| compound | space group | functional | result |
|---|---|---|---|
| trigonal RbPbAs | P3m1, No. 156 | r2SCAN+rVV10 | E_f -0.4 eV/atom |
| tetragonal CeMgSbN | P4/nmm, No. 129 | HSE06 | calculated direct band gap 0.77 eV; calculated band gap with SOC 0.52 eV; calculated Eg^dir (with SOC) 0.52 eV |